Calculated properties

Ca2HfThBr12 (No. 25) was studied in rVV10, where its energy of formation equals -2.0 eV per atom. Within DFT (r2SCAN), arsenic substituting for tellurium in Cs6OTe2 (No. 225) (with 12.5% arsenic) is found to have a lattice constant a of 11.55 Å, a mean distance from the doped site to its 12 nearest neighbours of 4.063 Å and a change in volume per atom of -0.577 %. Within DFT-PBEsol, Ti2TaCrN3 (No. 12) is found to have a density of states within about 0.4 eV of the Fermi level of 0.498 states/eV per atom, a spin polarisation near the Fermi level of -2.98 %, a largest spin moment on one atom of 0.584 μB and an energy of mixing from Ti2Cr2N3 and Ti2Ta2N3 in the I4/mmm structure of 7.603 meV/atom. Hg substituting for Au in Zr2PdAu (P4/mmm) (1 in 8) was studied in DFT (LDA), where its density of states within about 0.4 eV of the Fermi level equals 1.010 states/eV per atom.